{"compound": "isolated neutral Na–As atom pair", "system": "lowest-energy state found, separate α and β spatial orbitals", "method": "scalar-relativistic r2SCAN", "remark": "spin-contaminated, so the true ground state's may differ", "net number of unpaired spins (0.6 Å apart)": 0.00}
{"compound": "isolated neutral Ne–Cu atom pair", "system": "lowest-energy state found, separate α and β spatial orbitals", "method": "scalar-relativistic r2SCAN", "net number of unpaired spins (1 Å apart)": 1, "net number of unpaired spins (1.1 Å apart)": 1, "net number of unpaired spins (1.2 Å apart)": 1, "net number of unpaired spins (1.3 Å apart)": 1, "net number of unpaired spins (1.4 Å apart)": 1, "net number of unpaired spins (1.5 Å apart)": 1}
{"compound": "isolated neutral N–Cl atom pair", "system": "lowest-energy state found, separate α and β spatial orbitals", "method": "scalar-relativistic Hartree-Fock", "remark": "unlike r2SCAN's", "net number of unpaired spins (0.1 Å apart)": 4, "net number of unpaired spins (0.15 Å apart)": 2}
{"compound": "isolated neutral Mn–Lu atom pair", "system": "lowest-energy state found, separate α and β spatial orbitals", "method": "scalar-relativistic r2SCAN", "remark": "spin-contaminated, so the true ground state's may differ", "net number of unpaired spins (1.8 Å apart)": 2, "net number of unpaired spins (2 Å apart)": 4, "net number of unpaired spins (2.2 Å apart)": 4}
{"compound": "isolated neutral Na–Cd atom pair", "system": "lowest-energy state found, separate α and β spatial orbitals", "method": "scalar-relativistic r2SCAN", "net number of unpaired spins (1.1 Å apart)": 1, "net number of unpaired spins (1.2 Å apart)": 1, "net number of unpaired spins (1.3 Å apart)": 1, "net number of unpaired spins (1.4 Å apart)": 1, "net number of unpaired spins (1.5 Å apart)": 1, "net number of unpaired spins (1.6 Å apart)": 1}
{"compound": "isolated neutral Pd–Ba atom pair", "system": "lowest-energy state found, separate α and β spatial orbitals", "method": "scalar-relativistic r2SCAN", "net number of unpaired spins (0.35 Å apart)": 0.00, "net number of unpaired spins (0.4 Å apart)": 0.00, "net number of unpaired spins (0.45 Å apart)": 0.00, "net number of unpaired spins (0.5 Å apart)": 2, "net number of unpaired spins (0.7 Å apart)": 2, "net number of unpaired spins (0.8 Å apart)": 2}
{"compound": "isolated neutral H–Sc atom pair", "system": "lowest-energy state found, separate α and β spatial orbitals", "method": "scalar-relativistic MP2", "remark": "unlike r2SCAN's", "net number of unpaired spins (0.3 Å apart)": 0.00, "net number of unpaired spins (0.35 Å apart)": 0.00, "net number of unpaired spins (1.4 Å apart)": 0.00}
{"compound": "isolated neutral Te–Os atom pair", "system": "lowest-energy state found, separate α and β spatial orbitals", "method": "scalar-relativistic r2SCAN", "net number of unpaired spins (1 Å apart)": 2, "net number of unpaired spins (1.1 Å apart)": 2, "net number of unpaired spins (1.2 Å apart)": 2, "net number of unpaired spins (1.3 Å apart)": 2, "net number of unpaired spins (1.4 Å apart)": 0.00, "net number of unpaired spins (1.5 Å apart)": 0.00}